First-principles data

Sn4Ge4Se5Te3 (Pm), ultrathin sheet, 2L; DFT-LDA (remark: doubtful: the cells may differ in a second way, such as a distortion that only some of them made, so their differences needn't come from the stated change); hole eff. mass (directional harmonic avg.): 0.254 m0
In4P2AsSb (Cm), neutral P-on-Sb antisite (site 2 of 2), 32-atom cell, from the pure elements; r2SCAN meta-GGA; formation energy: -0.34 eV
Ru2Ag3AuO10 (Pmm2); vdW-DF-cx (remark: doubtful: it includes the strain energy of another functional's geometry); mixing energy relative to RuAg2O5 and RuAu2O5 in the I4mm structure: -17.48 meV/atom
YTe2 (P4/nmm), neutral antisite Te on the Y sublattice, 24-atom supercell, Y-rich conditions; vdW-DF-C09 (remark: doubtful: it includes the strain energy of another functional's geometry); formation energy: 6.60 eV
Y2Hf2N3 (C2/m); SevenNet-0 (machine-learned potential); B0: 164 GPa
MgLaCuZn (F-43m), (110) surface, 4.9 Å thick film; MS-PBEl (remark: doubtful: it includes the strain energy of another functional's geometry); E_surf: 0.89 J m-2
L11 PtCu; PBEsol+SOC; electronic DOS in a window of about ±0.4 eV centered on the Fermi energy: 0.537 states/eV per atom
Ti2FeIr (P4/mmm); GGA-PBEsol; electronic DOS in a window of about ±0.4 eV centered on the Fermi energy: 0.762 states/eV per atom; degree of spin polarisation around EF: 32.48 %; largest on-site spin moment: 0.940 μ_B
Sr3Mg2 (P4/mmm); GGA-PBEsol; calculated energy band gap: 0.00 eV
NaLi2LaBi2 (C2/m), neutral Na monovacancy, 24-atom supercell, referenced to the pure elements; r2SCAN meta-GGA; formation energy: 1.14 eV
Sc2Ga3AlN6 (C2/m), C incorporated on the N sublattice (next to 2 Al, 1 Ga and 3 Sc), site fraction 1/18; GGA-PBEsol; substitution energy E_sub: 3.92 eV
Ba4Nb2O9 (P63/m), Ta incorporated on the Nb sublattice, site fraction 1/4; r2SCAN meta-GGA (remark: doubtful); substitution energy E_sub: -0.65 eV